r2SCAN on r2SCAN+rVV10 geometries predicts that a C atom (in C4H12NSi; bonded to 2 H, N and C; one of 2 alike) of the adsorbed product of the step N-H* + SiH2(NEt2)2 → N-SiH2(NEt2)* + HNEt2 on (111) surface of TiN with a full NH overlayer where the next nitrogen layer would lie (adsorption density 1.08 nm⁻²) (remark: an idealized termination; the product may have lower forms; the hole is probably overscreened in this small cell) has a q_Bader(C) with the core hole (hole charge included) of -0.76 e and a ΔN_Bader of the adsorbate (core-hole state minus ground state, overestimates charge transfer) of 0.49. r2SCAN gives the bound H–vacancy pair, with the vacancy on the Ta site, in TaSi2 (#180) (H coordinated by 2 Si and 1 Ta, vacancy formation energy included, H referenced to H2 gas and removed Ta to elemental Ta) (remark: not checked against measurements) an E_sol (no ZPE) of 3.81 eV and a solution energy E_sol including zero-point energy of 3.85 eV. HSE06 on r2SCAN geometries predicts that N-doped CdTe (F-43m, 9.0×10²⁰ cm⁻³, 6.25% of Te sites substituted) (ordered neutral dopants, r2SCAN+rVV10 lattice parameters of the pristine host, spin-orbit coupling neglected) (remark: not checked against measurements) has an impurity potential seen by holes 0.19 eV from EV at a crystal momentum transfer of 0.68 Å⁻¹ (rms matrix element × V_cell) of 46 eV Å³. r2SCAN gives Ta migration by the vacancy mechanism in WC (P-6m2) (on W's site, paired with a vacancy of W, rich limits set by the pure elements or spontaneous vacancies, ignoring other compounds) (remark: this method missed its lab check; diffusion in real samples may be far faster) an Ea for diffusion, equilibrium cv, W-rich of 10.18 eV and an Ea for diffusion, equilibrium cv, C-rich of 9.72 eV. LDA gives wurtzite GaN with P on 8.33% of the anion sites (stress-free, Ga48P4N44 cell) (remark: the same calculation in HSE06 missed its lab check) a computed E_gap (counting any defect levels) of 1.73 eV. rev-vdW-DF2//r2SCAN+rVV10 predicts that the reaction CdBr* + F* → Cd vacancy + CdFBr(g) at a top Cd atom (originally bonded to 7 F) on CdF2(111) (A = 1.50 nm² per surface cell) (remark: not checked against measurements) has a desorption energy of the volatile etch product of 3.74 eV. LAK with a full core hole on r2SCAN geometries predicts that an O atom (neighbours Ga at 1.79 Å (which has 4 O), Zn at 1.90 Å (4 O), Ga at 1.96 Å (5 O)) in gallium zinc oxide (amorphous, 2 Ga per 1 Zn) (defect-free, melt-quenched sample 1, broadened by 1 eV, energy scale aligned to the experimental peak of ZnO) (remark: not checked against measurements; a learned potential made the glass) has an O K-edge absorption intensity at the top of peak 1 of 4 (as a cross section) of 0.99 Mb, an absolute height of the 2nd of 4 peaks in the oxygen K-edge absorption spectrum of 0.76 Mb, an oxygen K-edge X-ray absorption cross section at peak 3 of 4 of 0.80 Mb and a photoabsorption cross-section σ at O K-edge peak 4 of 4 of 0.59 Mb. r2SCAN on r2SCAN+rVV10 geometries predicts that a C atom (bonded to 3 H and N; C-N 1.50 Å; one of 2 alike) of intact adsorbed SiMe2(NMe2)2 on bare (001) surface of monoclinic HfO2 (adsorption density 0.95 nm⁻²) (remark: the surface is metastable, as it has a lower form; a bond of the surface opens) has a Bader atomic charge q(C) in the electronic ground state of 0.11 e, a q_Bader(C) with the core hole (hole charge included) of -0.87 e, a ΔN_Bader of the adsorbate (core-hole state minus ground state, overestimates charge transfer) of 0.13 and an initial-state C 1s CLS range over like atoms (max − min) of 0.09 eV. r2SCAN predicts that the 11 O atoms (those within 4 Å of the defect) at an O vacancy (charge +2; the missing O was bonded to 2 In and 1 Ga; nearest metals In at 2.3 Å, Ga at 2.6 Å, In at 2.8 Å, Zn at 3.0 Å and In at 3.8 Å) in a-In–Ga–Zn–O with cation ratio In:Ga:Zn = 4:1:1 (remark: not checked against measurements; a learned potential made the glass; without the cell's charged background, about 0.2 eV higher per unit of positive charge) has a mean O 1s ΔBE (initial state, same atoms, defective minus defect-free) of 0.24 eV. RPBE on rescaled r2SCAN geometries predicts that an unsupported (110) film with a thickness of 4.91 nm, made of Mo (#229) (22-atomic-layer-thick film) (remark: not checked against measurements) has a per-atom excess energy E_exc vs. bulk (0 K) of 0.107 eV per atom and an energy relative to bulk, normalised to the nominal surface area (T = 0 K) of 2.66 J/m^2. r2SCAN+rVV10//rev-vdW-DF2 predicts that SiH2Cl adsorbed on Si-terminated MnP-type RhSi(011) (axes b < a < c) precovered with 12.6 Si per nm² (1.58 nm² cell) (remark: the same calculation in rev-vdW-DF2 missed its lab check on clean surfaces; the search may have missed a lower arrangement of the layer) has a formation energy w.r.t. SiH4(g) + HCl(g) + H2(g) of -1.62 eV. r2SCAN on r2SCAN+rVV10 geometries predicts that a surface Ta atom (bonded to 10 Ta, and to O of the adsorbate; 0.1 Å above the adsorbate-free surface's top heavy atom; one of 2 alike) beside the adsorbed product of the step OMe* → H2C=O* + H* (earlier: OMe is adsorbed alone) on bare Ta(110) (coverage 0.81 per nm²) (remark: the product may have lower forms) has a Bader atomic charge q(Ta) in the electronic ground state of 0.32 e and a q_Bader(Ta) with the core hole (hole charge included) of -0.37 e.